DFT results

In$_{3}$Pt$_{2}$ (No. 164), Pd$_\text{Pt}$ defect, substituted fraction x = 1/18 / vdW-DF3-opt1 (remark: doubtful: it includes the strain energy of another functional's geometry) / substitution energy -0.02 eV
double perovskite strontium aluminum niobate, Ga$_\text{Al}$ defect, substituted fraction x = 1/4 / r2SCAN / substitution energy 3.28 eV
D0c AlPt$_{3}$, Pb$_\text{Pt}$ defect (site 1 of 2), substituted fraction x = 1/24 / r2SCAN / substitution energy 1.37 eV
GaIn$_{6}$PAs$_{6}$ (No. 8), Si$_\text{As}$ defect (site 2 of 6), substituted fraction x = 1/18 / LDA (remark: doubtful: it includes the strain energy of another functional's geometry) / substitution energy 1.44 eV
Ti2Ru3Sb2 (R3m), Bi substituting for Sb (11-fold site), 1 in 14 / rev-vdW-DF2 (remark: doubtful: it includes the strain energy of another functional's geometry) / substitution energy 1.03 eV
Heusler Fe$_{2}$MnSi, Mo$_\text{Mn}$ defect, substituted fraction x = 1/8 / MACE-MPA-0 (machine-learned potential) / substitution energy 0.73 eV
Ge8SSe5Te2 (Pm), P substituting for Te (site 2 of 2), 1 in 4 / r2SCAN+rVV10 / substitution energy 0.90 eV
Ga$_{2}$GeO$_{5}$ (No. 58), Ta$_\text{Ge}$ defect, substituted fraction x = 1/4 / PBEsol / substitution energy -1.55 eV